Simulation summary

crystal; space group; method; remark; calculated band gap [eV]
Ca3InP3; #62; HSE06 hybrid DFT; -; 1.67
Ho2SiBr2; R-3m; HSE06 hybrid DFT; 4f levels left out; 0.36